{"formula": "W(CH₃C(CH₂)(CH₃)N)((CH₃)₃CN)* → W((CH₃)₃CN)* + CH₃C(CH₂)(CH₃)N* on the W(110) surface", "xc": "harmonic transition-state theory on rev-vdW-DF2", "remark": "this method missed its lab check on barriers; a bond is so stretched that an adsorbate may be little more than its pieces; a ligand is bound by another atom than usual", "base-10 logarithm of the per-site reverse rate constant in s⁻¹ at 300 °C and unit coverages": 5.2}
{"formula": "Ti", "sg": "P63/mmc", "case": "Ti vacancy at the prismatic ⟨a⟩ edge dislocation, Burgers vector 1/3⟨11-20⟩, line along [0001], glide plane (1-100), one defect per 9.2 Å of line", "xc": "RPBE on PBEsol geometries", "remark": "the same calculation in r2SCAN missed its lab check in other metals", "binding energy to the dislocation (positive = attractive) [eV]": 1.69}
{"formula": "polar Pca2₁ orthorhombic ZrO₂", "case": "lattice-matched to the polar phase's (111) plane under +2% biaxial strain, in its own preferred orientation by energy", "xc": "r2SCAN+rVV10", "remark": "not checked against measurements", "relative energy (polar Pca2_1 film = 0) [meV per formula unit]": 0.0}
{"formula": "CF₂ on a Ge(100)-(2×1) slab whose dimers each hold one OH and one H, with all OH on the same side of the row", "case": "coverage 0.78 per nm², reacted: CHOF2 (with OH from the surface, on Ge)", "xc": "ωB97M-V//r2SCAN+rVV10", "remark": "not checked against measurements; other products may be lower", "ΔE_ads, reactive, from the gas phase (exothermic < 0) [eV]": -2.44}
{"formula": "GaN", "case": "Ga_N, charge +4, atom: N with 5 Ga at 1.97 to 2.13 Å, 2.1 Å from the defect", "xc": "r2SCAN", "net Bader charge on N in the ground state [e]": -1.60, "Bader charge difference Δq of N (defective minus pristine crystal) [e]": 0.01}
{"formula": "aqueous equilibrium [In(H2O)6]³⁺ + C6H5O7³⁻ ⇌ [In(C6H5O7)(H2O)4] + 2 H2O", "case": "ligand, in any protonation state: citrate", "xc": "PBE0-D3(BJ)/SMD//B3LYP-D4 with 12 explicit outer waters", "remark": "the same calculation in ωB97M-V/SMD missed its lab check; the method's mean absolute error on like measurements is 2.2 log units", "log K for binding at 25 °C": 13.8}
{"formula": "clean Mo(110) surface", "case": "reaction GaCl3 → GaCl2* + Cl* at a full inhibitor layer of (dimethylamino)trimethylsilane (bound by SiMe3(NMe2) → SiC5H14N* + ½ H2; 2.0 per nm²), cell footprint 1.54 nm², gas pressure set to 10 Pa", "xc": "transition-state theory on r2SCAN+rVV10", "remark": "not checked against measurements; a lower path may exist; from a constrained structure, not a true saddle; other bonds change too; the inhibitors move aside, over an unknown barrier; the top may be a constrained point on the way into the layer; with estimated vibrations", "log10(r_net / s⁻¹) per site at 150 °C, competing reactions neglected": -9.9, "log10(r_net / s⁻¹) per site at 250 °C, competing reactions neglected": -5.4, "log10(r_net / s⁻¹) per site at 350 °C, competing reactions neglected": -2.4}
{"formula": "amorphous SiO₂ capped with amorphous HfO₂", "case": "interstitial H (charge -1; 3.0 Å into the amorphous HfO2 from the interface; nearest its centre are H at 0.0 Å, Hf at 1.9 Å and Hf at 2.0 Å) in a stack", "xc": "PBEsol on HSE06 geometries", "remark": "atoms' shifts narrowly missed their lab check; one small model of the interface", "initial-state Hf 4f BE with the defect minus that without it, for one atom 2.5 Å from the defect center [eV]": -0.03, "initial-state O 1s BE with the defect minus that without it, for one atom 2.7 Å from the defect center [eV]": -0.09, "initial-state O 1s BE with the defect minus that without it, for one atom 2.8 Å from the defect center [eV]": -0.14, "initial-state O 1s BE with the defect minus that without it, for one atom 3.1 Å from the defect center [eV]": -0.21, "defect-induced initial-state O 1s binding-energy shift averaged over 2 atoms 3.5 Å from the defect center (lower-valued of 2 site types at that distance) [eV]": -0.18, "defect-induced O 1s XPS binding energy shift in the initial-state approximation for the one atom of the higher-valued of 2 types located 3.5 Å from the center of the defect [eV]": -0.13}